First-principles data

ZrTeS4 (C2/m), sheet, 1 layer by HSE06+D3 → computed VBM–CBM gap 1.80 eV